Computed values

Formula  Case  Functional  Remark  Result
gaseous Mo(MeCp)(CO)  name: carbonyl(methylcyclopentadienyl)molybdenum  CCSD(T)//ωB97X-D3(BJ)  not checked against measurements; a ground state's spin is unsure  vertical electron affinity 0.71 eV; vertical electron detachment energy of the anion 0.88 eV
gaseous Co(NH2)(chd)  name: amido(1,3-cyclohexadiene)cobalt  r2SCAN-D4//ωB97X-D3(BJ)  not checked against measurements; a ground state's spin is unsure; this method's vertical and adiabatic electronic energies are in an impossible order, so at least one is poor  vertical electron affinity 0.34 eV; adiabatic electron affinity (EA_a) 0.35 eV
gaseous CoMe(CO)3  name: tricarbonyl(methyl)cobalt  CCSD(T)//ωB97X-D3(BJ)  not checked against measurements; a ground state's spin is unsure  vertical electron affinity 0.75 eV
gaseous Cr(CO)4(CNMe)  name: tetracarbonyl(methyl isocyanide)chromium  PBE0-D3(BJ)//ωB97X-D3(BJ)  not checked against measurements; the double hybrid and the other functionals disagree  vertical electron affinity 1.30 eV
gaseous CoCp(CO)(N2)  name: carbonyl(cyclopentadienyl)(dinitrogen)cobalt  r2SCAN-D4//ωB97X-D3(BJ)  not checked against measurements; the double hybrid and the other functionals disagree; a ground state's spin is unsure; this method's vertical and adiabatic electronic energies are in an impossible order, so at least one is poor  vertical electron affinity 0.33 eV
gaseous Co(NO)  name: nitrosylcobalt  ωB97M-V//ωB97X-D3(BJ)  not checked against measurements; a ground state's spin is unsure; spin-contaminated; lacks the spin-orbit correction  vertical electron affinity 1.20 eV